CaHfO3 (Pnma): theory against experiment

Formation energy: calculated: r²SCAN+rVV10 -3.637 eV/atom | lab: -425.1 kcal/mol, or -3.687 eV/atom (formation enthalpy, 298 K)